DFT results

r²SCAN gives an O atom (bonded to 2 In and 2 Ga; to 1 In and 2 Ga without the defect; 3.62 Å from the defect) at an O vacancy (charge +2; the missing O was bonded to 2 Ga and 1 Zn; nearest metals Zn at 1.6 Å, Ga at 2.3 Å, Ga at 2.3 Å, Ga at 2.6 Å and Ga at 3.2 Å) in glassy InGaZnO4 (remark: such values missed their lab check; a learned potential made the glass) a quadrupole coupling C_Q of ¹⁷O of 4.69 MHz and a field-gradient asymmetry η of 0.51.